Simulation summary

Crystal  Case  Method  Remark  log10(k/s⁻¹) for barrier crossing from the adsorbed state at 25 °C  log10(k/s⁻¹) for barrier crossing from the adsorbed state at 250 °C  log10(k/s⁻¹) for barrier crossing from the adsorbed state at 600 °C
SiO2(101) surface in the α-cristobalite phase with a silanol number of 4.9 OH/nm² (single silanols)  etch step (*O)3SiF + HF(g) + H2O(g) → (*O)2SiF2 + *OH + H2O(g) (HF breaking the Si-O back bond, with H2O as the proton's relay; biaxially strained by +2%), A_cell = 1.70 nm²  transition-state theory on r2SCAN+rVV10  this method missed its lab check on barriers; a higher saddle may lie on the way; a lower path may exist  -7.9  0.2  4.5